crystal & symmetry & case & functional & lowest E_f(B_Be + Be_B) [eV] \\
\hline
WBeB & P63/mmc & elements: B and Be & r2SCAN meta-GGA & 0.49 \\